DFT results

Crystal  Space group  Case  Theory  Remark  E_f [eV atom⁻¹]  experiment
Nb2Te3S  -  sheet  r2SCAN  -  -0.69  -
InScO3  R3c, rhombohedral  -  MACE-MPA-0+D3(BJ) (machine-learned potential)  -  -2.76  -
Bi4PO4Cl  C2/m  -  PBE  -  -0.92  -
Al4SbAs3  P-43m, cubic  -  SCAN  -  -0.47  -
In4Ga3PAs6  R3m  -  SevenNet-0 (machine-learned potential)  -  -0.26  -
NbW3Se3STe4  Pm  -  optB88-vdW  -  -0.40  -
Zr2Pt2SiGe3  Pm  -  r2SCAN  doubtful: it includes the strain energy of another functional's geometry  -0.62  -
GeSi5  C2/m  -  PBEsol  -  0.01  -
InBiSe3  R3m, rhombohedral  sheet, 1-layer  LDA  doubtful: it includes the strain energy of another functional's geometry  -0.37  -
In2Ga2TeSe3  -  sheet  PBE  doubtful: it includes the strain energy of another functional's geometry  -0.46  -
Cu3Ba2LuO6  P4/mmm, tetragonal  -  r²SCAN+D4  doubtful: it includes the strain energy of another functional's geometry  -2.13  -
Rh2O3(II)-type In2O3  -  -  PBEsol  doubtful: it includes the strain energy of another functional's geometry  -1.62  In2O3 (Ia-3): formation enthalpy = -930.9 kJ/mol, or -1.93 eV/atom (298 K)
Mg3Cd3SeTe5  P3m1  -  PBE  -  -0.70  -
HfSTe  P3m1  -  LDA  doubtful: it includes the strain energy of another functional's geometry  -1.24  -
Ge4TeSe3  -  sheet  PET-MAD-S 1.6 (machine-learned potential)  doubtful: it relaxed to a cell whose proportions differ from the given one's by over 8%  -0.08  -
In2S3  P61, hexagonal  -  LDA  doubtful: it includes the strain energy of another functional's geometry  -0.63  In2S3 (I41/amd): formation enthalpy = -355.8 kJ/mol (298 K)
AgCo  P-6m2, hexagonal  -  LDA  -  0.49  -
SnGeBi4Se8  Cm, monoclinic  -  PBE+D3(BJ)  -  -0.37  -
Ga6P2NAs3  P31m, trigonal  -  PBE+D3  -  -0.33  -
ZrHfCo4SiGe3  Amm2, orthorhombic  -  PBE  -  -0.48  -
MgSiO3  C2/m, monoclinic  -  PBEsol  -  -2.88  MgSiO3 (Pbca): formation enthalpy = -1546 kJ/mol (298 K)
Nb3TaO10  Pm, monoclinic  -  PBEsol  -  -2.74  -
Cd5PbS5Te  Cm, monoclinic  -  PBE  -  -0.56  -
Sc2Ge2Sb2Te3Se5  Pm  -  rev-vdW-DF2  -  -0.67  -
GeSb2Se2Te2  R3m, rhombohedral  sheet, 1-layer  r²SCAN+rVV10  doubtful: it includes the strain energy of another functional's geometry  -0.11  -
Ta2Ti2PN3  I4/mmm  -  SevenNet-0 (machine-learned potential)  -  -1.09  -
Al4TaTi  Amm2, orthorhombic  -  PBEsol  -  -0.34  -
TaNbVN3  Amm2  -  TPSS  doubtful: it includes the strain energy of another functional's geometry  -1.17  -
WTaSe4  Pmmn, orthorhombic  sheet, 1-layer  LDA  doubtful: it includes the strain energy of another functional's geometry  -0.65  -
Sc2Sb2SeTe5  Cm, monoclinic  -  PBE  doubtful: it includes the strain energy of another functional's geometry  -0.56  -
NiPtW  Imm2, orthorhombic  -  PET-OMat-S (machine-learned potential)  -  -0.24  -
Ni2CrS4  Fd-3m, cubic  -  PBEsol  -  -0.47  -